gaseous ReH4, name: rhenium tetrahydride by ωB97X-D3(BJ) -> centre-to-ligand Re–H distance 1.645 Å, smallest ∠(H–Re–H) 109 degrees, maximum bond angle θ(H-Re-H) 110 degrees
homogeneous gas reaction in which ReCl5 and AlH3 swap ligands to yield ReHCl4 and AlH2Cl by ωB97X-D3(BJ) -> newly formed Re–H bond distance in product 1 1.63 Å, Mayer bond order between the newly bonded Re and H atoms in the first product 0.94, q_Hirshfeld(Re) in product 1 0.43 e, distance between the newly bonded Al and Cl atoms in the second product 2.10 Å, BO_Mayer(Al–Cl) of the new bond in product 2 1.18, Hirshfeld charge at the Al center of the second product 0.52 e